DFT results

formula  symmetry  system  theory  remark  E_surf [J/m2]
RuCo5Ni(11-20) slab  R3m  3.8 Å thick layer  r²SCAN  -  2.5
Ti2V4W3(10-11) slab  P-3m1  10.2 Å thick layer  r²SCAN+D3(BJ)  doubtful: it includes the strain energy of another functional's geometry  3.1
ScSbTe(010) slab  Pnma  6.1 Å thick layer  optB88-vdW  doubtful: it includes the strain energy of another functional's geometry  0.8
Cs3H2F(001) slab  Immm  19.6 Å thick layer  HISS+SOC  doubtful: it includes the strain energy of another functional's geometry  0.2
TiSnS2Se2  Imm2  (110) surface, 5.1 Å film  PET-OMat-S (machine-learned potential)  -  0.2
ordered Ta0.5Nb0.5Mo(010) slab  Cmm2  9.2 Å thick layer  HSE12  doubtful: it includes the strain energy of another functional's geometry  2.9
cadmium hexafluorozirconate(001) slab  Fm-3m  4.2 Å thick layer  MACE-MPA-0+D3(BJ) (machine-learned potential)  -  0.5
B3P2As  P3m1  (11-20) surface, 4.9 Å film  HSE06  doubtful: it includes the strain energy of another functional's geometry  2.0
SrHgSn  P63mc  (11-20) surface, 4.9 Å film  HSE03  doubtful: it includes the strain energy of another functional's geometry  0.7
TaPd(110) slab  P4/mmm  5.9 Å thick layer  HISS  doubtful: it includes the strain energy of another functional's geometry  2.5
Heusler ScCu2Ga(110) slab  Fm-3m  6.5 Å thick layer  WC  doubtful: it includes the strain energy of another functional's geometry  1.8
PtCuZn3(001) slab  C2/c  6.5 Å thick layer  r²SCAN  -  1.1